Computed values

Formula; Space group; System; Theory; Remark; Result
bcc iron (0 0 1) surface; -; 15.6 Å thick layer; DFT-PBE; -; "nearest-neighbor distance averaged over all atoms 2.453 Å; distance between the top and bottom atomic planes of the slab 14.28 Å; minimum nearest-neighbour distance 2.442 Å"
aluminum (Al); -; (1 1 0) surface plane, 8.5 Å thick layer; DFT-PBEsol; -; "nearest-neighbor distance averaged over all atoms 2.796 Å; distance between the top and bottom atomic planes of the slab 6.988 Å; minimum nearest-neighbour distance 2.790 Å"
SnS; Pnma; (010) surface, 8.0 Å film; DFT-PBEsol; -; "nearest-neighbor distance averaged over all atoms 2.553 Å; distance between the top and bottom atomic planes of the slab 5.898 Å; minimum nearest-neighbour distance 2.509 Å"
ZrNb; P21/m; (001) surface, 22.6 Å film; DFT-PBEsol; -; "nearest-neighbor distance averaged over all atoms 2.800 Å; distance between the top and bottom atomic planes of the slab 20.81 Å; minimum nearest-neighbour distance 2.733 Å"
rhombohedral FeNiSi4 (11-20) surface; R-3m, rhombohedral; 5.7 Å thick layer; DFT-PBE; doubtful; "nearest-neighbor distance averaged over all atoms 2.309 Å; distance between the top and bottom atomic planes of the slab 3.916 Å; minimum nearest-neighbour distance 2.279 Å"
Ag2SnTe3; Imm2; (100) surface, 6.8 Å film; DFT-PBEsol; -; "nearest-neighbor distance averaged over all atoms 2.709 Å; distance between the top and bottom atomic planes of the slab 5.129 Å; minimum nearest-neighbour distance 2.685 Å"
CrB-type nickel monoboride (0 0 1) surface; -; 7.4 Å thick layer; DFT-PBEsol; -; "nearest-neighbor distance averaged over all atoms 1.926 Å; distance between the top and bottom atomic planes of the slab 5.847 Å; minimum nearest-neighbour distance 1.784 Å"
3R-molybdenum disulfide; -; sheet, number of layers: 2; rVV10; -; "nearest-neighbor distance averaged over all atoms 2.435 Å; distance between the outermost atomic planes 9.342 Å; average spacing between neighboring layers 6.188 Å"
In3Al2P5; I-4m2; (100) surface, 4.0 Å film; DFT-PBEsol; -; "nearest-neighbor distance averaged over all atoms 2.392 Å; distance between the top and bottom atomic planes of the slab 2.721 Å; minimum nearest-neighbour distance 2.281 Å"
Ni2GeSi; Pmc21; (010) surface, 11.2 Å film; DFT-PBEsol; -; "nearest-neighbor distance averaged over all atoms 2.281 Å; distance between the top and bottom atomic planes of the slab 9.810 Å; minimum nearest-neighbour distance 2.216 Å"
tetragonal FeCo2Ni3 (1 1 0) surface; P4mm, tetragonal; 3.5 Å thick layer; DFT-PBEsol; -; "nearest-neighbor distance averaged over all atoms 2.346 Å; distance between the top and bottom atomic planes of the slab 1.878 Å; minimum nearest-neighbour distance 2.283 Å"
trigonal CdMn3Te4 (10-10) surface; P-3m1, trigonal; 3.7 Å thick layer; DFT-PBE; not the ground state; "nearest-neighbor distance averaged over all atoms 2.812 Å; distance between the top and bottom atomic planes of the slab 2.797 Å; minimum nearest-neighbour distance 2.765 Å"
tetragonal SrCaTi2O6 (1 0 0) surface; I-42m, tetragonal; 10.9 Å thick layer; DFT-PBE; -; "nearest-neighbor distance averaged over all atoms 1.987 Å; distance between the top and bottom atomic planes of the slab 10.16 Å; minimum nearest-neighbour distance 1.770 Å"
tungsten (W); -; (1 1 1) surface plane, 6.4 Å thick layer; DFT-PBEsol; -; "nearest-neighbor distance averaged over all atoms 2.619 Å; distance between the top and bottom atomic planes of the slab 5.059 Å; minimum nearest-neighbour distance 2.530 Å"
CsRbPtCl6; F-43m; (110) surface, 14.7 Å film; DFT-PBE; -; "nearest-neighbor distance averaged over all atoms 2.615 Å; distance between the top and bottom atomic planes of the slab 14.16 Å; minimum nearest-neighbour distance 2.338 Å"
ZrPtSi2; Pmn21; (100) surface, 8.1 Å film; DFT-PBEsol; -; "nearest-neighbor distance averaged over all atoms 2.526 Å; distance between the top and bottom atomic planes of the slab 6.266 Å; minimum nearest-neighbour distance 2.452 Å"